atomic Cl adsorbed on Al/Cu-terminated η2-CuAl(001) (axes b < c < a) by rev-vdW-DF2 (remark: this method missed its lab check on binding energies) => Gibbs adsorption energy within the harmonic approximation at 200 °C and 10 Pa -3.10 eV, Gibbs adsorption energy within the harmonic approximation at 300 °C and 10 Pa -2.90 eV, Gibbs adsorption energy within the harmonic approximation at 400 °C and 10 Pa -2.71 eV
Ru (#194), random substitution of ruthenium by platinum, concentration of 3.1 per 100 host sites by DFT-PBEsol => calculated density 13.0 g/cc, (V − V_perfect)/V_perfect at equal number of lattice sites (uncertainty ≥ 0.5 pp) 0.3 %
2H-WS2 (P63/mmc) with Se on 2.08% of the S sites (7.7×10²⁰ cm⁻³), bulk layered crystal, periodic array of neutral dopants, at the undoped r2SCAN+rVV10 lattice by r²SCAN+rVV10 (remark: not checked against measurements) => average relative lattice constant change expected on relaxing the supercell 0.116 %, (c − c₀)/c₀ expected on cell optimisation 0.195 %, linear strain transverse to c on releasing the cell constraint 0.077 %, fractional lattice constant change divided by dopant number density 1.51 Å3, calculated band gap change due to dopant-induced lattice strain alone 0.009 eV
zinc blende AlN with Li on 2.08% of the cation sites and Si on 4.17% of the cation sites, stress-free, one quasi-random Al45Si2LiN48 cell by r²SCAN+rVV10 => effective coordination number of nitrogen 3.9, mean bond length around N 1.882 Å
amorphous In-Ga-Zn oxide (In:Ga:Zn = 3:1:1), O atom (bonded to 3 In and 1 Zn; 3.42 Å from the defect) at an O vacancy (charge +2; the missing O was bonded to 2 In and 2 Zn; nearest metals Zn at 2.2 Å, In at 2.5 Å, Zn at 2.6 Å, In at 2.7 Å and Zn at 3.6 Å) by LAK on r²SCAN geometries (remark: such values missed their lab check; a learned potential made the glass) => electric quadrupole coupling constant C_Q of the O-17 nucleus 2.22 MHz
amorphous indium-gallium oxide (1:1 In:Ga), Ga atom (neighbours O at 1.81, 1.86 and 1.91 Å; H at 1.54 Å; nearest metal Ga at 2.95 Å; 1.54 Å from the defect) at an O vacancy with one H 3.2 Å away (charge -1; as H on metal; the missing O was bonded to 1 In and 2 Ga; the metals nearest to the vacant site are In at 1.7 Å, Ga at 1.7 Å, Ga at 2.2 Å, Ga at 2.6 Å and Ga at 3.5 Å) by DFT-r2SCAN (remark: such values missed their lab check; a learned potential made the glass; metals trap two of the electrons, and in HSE06 such forms are almost never as stable as charge +1; includes a lasting rearrangement of the glass) => C_Q(⁷¹Ga) -23.6 MHz, EFG asymmetry parameter η 0.27
4H-SiC (P63mc), B on C's site next to Mg on Si's site, in its lowest form at each charge by DFT-HSE06 (remark: the pair may not be bound; not checked against measurements) => change in defect formation energy at -1.5% volumetric strain under hydrostatic deformation, charge state -3, Fermi level at the VBM 289 meV, change in defect formation energy at +1.5% volumetric strain under hydrostatic deformation, charge state -3, Fermi level at the VBM -287 meV, strain-induced shift in formation energy under -2% in-plane biaxial strain on (001), q = -3, E_F = E_VBM 560 meV, strain-induced shift in formation energy under +2% in-plane biaxial strain on (001), q = -3, E_F = E_VBM -1110 meV, ΔE_form (-1% strain, uniaxial stress ∥ [100], q = -3, E_F at VBM, most stable orientation) -45 meV, ΔE_form (+1% strain, uniaxial stress ∥ [100], q = -3, E_F at VBM, most stable orientation) -274 meV
AlH3(N(CH3)3) adsorbed on Al-terminated θ-CuAl2(001) precovered with 2.2 hfac per nm², 1.83 nm² cell, hfac: hexafluoroacetylacetonate by rev-vdW-DF2 (remark: the surface itself rearranges; the layer rearranges into a lower form than its reference; the layer has a lower arrangement that the search missed; the search may have missed a lower arrangement of the layer) => net Bader charge of the adsorbate -0.06 e, adsorption-induced work function shift Δφ -0.76 eV, ω_max of the adsorbate (harmonic) 3104 1/cm
GaAs, As antisite on the Ga site paired with B substituting for Ga, charge +1, spin 1/2, about Cs symmetry, nucleus: Ga with 4 As at 2.45 to 2.49 Å, 5.72 Å from the atom with the most spin by PBEsol on HSE06 geometries (remark: the isotropic part lacks core polarization) => isotropic hyperfine parameter a(⁶⁹Ga) 119 MHz, axial hyperfine coupling constant b of ⁶⁹Ga (with A∥ = a + 2b) 4.89 MHz
ordered Hf₀.₅Zr₀.₅O₂ (#7), F substituting for O paired with F substituting for O, polar orthorhombic phase, Hf and Zr in alternate (001) planes, charge -1, spin 1/2, on the O site with 1 Hf and 2 Zr at a mean 2.11 Å and the O site with 1 Hf and 2 Zr at a mean 2.11 Å, about C1 symmetry, nucleus: O with 2 Hf at 2.04 to 2.07 Å and 2 Zr at 2.18 to 2.83 Å, 2.18 Å from the atom with the most spin by PBEsol on HSE06 geometries (remark: this charge is never the stable one) => isotropic ¹⁷O HFCC -5.37 MHz, ¹⁷O anisotropic hfi parameter (A∥ − a)/2 -5.59 MHz, e²qQ/h for ¹⁷O 1.54 MHz, Voronoi atomic spin population ρ 0.070 electrons
reaction Si3H8* → SiH3SiHSiH3* + H* on Si-terminated CoSi2(111) precovered with 2.7 Me-amd per nm², 1.49 nm² cell, Me-amd: N,N'-dimethylacetamidinate by RPBE//rev-vdW-DF2 (remark: the layer has a lower arrangement that the search missed; the surface itself rearranges; the layer rearranges into a higher form than its reference, and a lower one may exist) => E_a,app (from the gas-phase reactant) 1.60 eV
Si₂N₂O (#36), N antisite on the O site paired with a N antisite on the O site, charge +1, spin 1/2, about Cs symmetry, nucleus: N with 3 Si at 1.70 to 1.73 Å, 2.75 Å from the atom with the most spin, mean of 2 alike by PBEsol on HSE06 geometries => isotropic part of the nitrogen-14 hyperfine tensor 2.94 MHz, nitrogen-14 anisotropic hyperfine parameter (A∥ − a)/2 1.21 MHz, ¹⁴N quadrupole coupling constant e²qQ/h -2.13 MHz, Voronoi atomic spin population ρ 0.021 electrons
Langmuir–Hinshelwood step NiCl₂* + H* → NiCl* + HCl* on H-precovered (7.8 H per nm²), Si-terminated NiSi₂(111), surface cell area 1.15 nm² by harmonic transition-state theory on r²SCAN+rVV10//rev-vdW-DF2 (remark: the same calculation in rev-vdW-DF2 missed its lab check on clean surfaces' barriers; an adsorbed state may be short-lived; the layer rearranges into a higher form than its reference, and a lower one may exist) => common logarithm of the rate constant of the back reaction in s⁻¹ per site, at 300 °C and unit coverages 4.8
InGaZnO₄ in a low-density amorphous state at 5.24 g/cm³, Ga atom (with a share of the trapped electrons; neighbours O at 1.87, 1.89 and 1.92 Å; nearest metal Zn at 2.35 Å; 3.46 Å from the defect) at interstitial H (charge -1; as a hydroxyl; nearest metals Zn at 2.6 Å, In at 2.7 Å, Ga at 3.4 Å, Ga at 3.5 Å and Zn at 3.6 Å) by LAK ΔSCF on r²SCAN geometries (remark: not checked against measurements; a learned potential made the glass; metals trap two of the electrons, and in HSE06 such forms are almost never as stable as charge +1; includes a lasting rearrangement of the glass; without the cell's charged background, about 0.2 eV higher per unit of positive charge) => Ga 2p BE shift vs. mean Ga BE of the defect-free film -0.43 eV
O diffusion along the coincidence interface of Cu(111) with N-terminated wurtzite AlN(000-1), 13:9 lattice match, 13.9° rotation, strains of -2.2% and -2.2% in AlN by RPBE (remark: the same calculation in r2SCAN missed its lab check; an idealized interface; some host atoms leave their sites in the lowest form; the cell's two interfaces act on each other across the thin layer) => segregation energy from the energetically most favorable site in bulk copper (negative if exothermic) -0.95 eV
α-quartz GeO₂, Y substituting for Ge, +2 charge state, S = 3/2, symmetry close to C1 by r²SCAN on HSE06 geometries (remark: a lower, rearranged state exists; a state with opposed spins is lower; the ground state is unsure) => sum of Ge atomic spin populations -0.04 electrons, sum of O atomic spin populations 3.05 electrons, sum of Y atomic spin populations -0.02 electrons
1L-Ga₂Se₃ (α-In₂Se₃ type), at +1% biaxial strain, in a form with both metals fourfold, on the polar form's lattice by DFT (LDA) (remark: not checked against measurements) => E − E_polar 79.14 meV per 5-atom cell
zircon-type HfSiO₄, Si antisite on the Hf site paired with a Si antisite on the Hf site, charge -1, spin 1/2, about C1 symmetry, nucleus: Si with 4 O at 1.67 to 2.07 Å, part of the defect and with the most spin by DD-PBE0 on HSE06 geometries (remark: this charge is never the stable one) => Voronoi atomic spin population ρ 0.579 electrons
α-cristobalite SiO₂(101) with a single-silanol density of 4.9 nm⁻², band of the antisymmetric C-H stretch of CH3 bonded to C (2 modes per cell) at the reacting site after the step O-MoCl4* + AlEt3 → O-MoEtCl3* + AlEt2Cl (earlier: MoCl5 binds at O-H and loses Cl as HCl), cell area 1.6 nm² by rev-vdW-DF2 (remark: the product may have lower forms) => mean bond length ⟨r⟩ of the stretching bonds 1.102 Å
tetragonal (P42/nmc) Hf0.5Zr0.5O2 with Se on 6.25% of the anion sites, stress-free, one quasi-random Hf16Zr16O60Se4 cell by r²SCAN+rVV10 (remark: not checked against measurements; the tetragonal cell is distorted, and is tetragonal only on average) => orientationally averaged ε_∞ 5.40
zinc-blende Si₀.₅Ge₀.₅ (#216), Zn substituting for Si, an ordered alloy, charge 0, spin 1, about C3v symmetry, nucleus: Si with 4 Ge at 2.40 to 2.41 Å, 2.4 Å from the atom with the most spin, mean of 6 alike by PBEsol on HSE06 geometries (remark: probably depends on the cell's size) => Voronoi atomic spin population ρ 0.030 electrons
Sn_4 supported on β-Si₃N₄ (101̄0) with 4.5 NH₂ per nm² and 4.5 NH per nm², unreacted on the surface by DFT-PBEsol (remark: the same calculation in r2SCAN+rVV10 missed its lab check; may include a change of the surface itself; the flat form isn't level) => energy of the heaped or upright form relative to the flat-lying form -0.15 eV
aqueous oxidation of the Si-C bond in Si(OH)₂F-CH₃, a cluster model of a low-k organosilicate, by H₂O₂ with F⁻, 3 additional explicit water molecules, 1 M preassociated etchant, stepwise oxidation by ωB97M-V/C-PCM//B3LYP-D4 (remark: this method missed its lab check; probably too high, as this functional overestimates saddles with a long O-O bond) => Gibbs free energy barrier at 25 °C (largest rise from the reactants or any preceding minimum) 141.0 kJ/mol, log10 of the pseudo-first-order Eyring rate constant per bond in s⁻¹ at 25 °C and 1 mol/L preassociated etchant -11.9
amorphous indium-zinc oxide (1:2 In:Zn), O atom (bonded to 1 In and 3 Zn; 2.66 Å from the defect) at an O vacancy holding one H (charge +1; as H on metal; the missing O was bonded to 1 In and 3 Zn; nearest metals Zn at 1.7 Å, In at 1.9 Å, Zn at 2.2 Å, Zn at 2.7 Å and In at 3.3 Å) by DFT-r2SCAN (remark: not checked against measurements; a learned potential made the glass; without the cell's charged background, about 0.2 eV higher per unit of positive charge; with the core hole its sign may differ) => O 1s XPS binding energy shift (initial-state approximation) referenced to the mean of all O sites in the defect-free film 0.28 eV, O 1s binding energy shift in the initial-state approximation, relative to the same atom without the defect -0.19 eV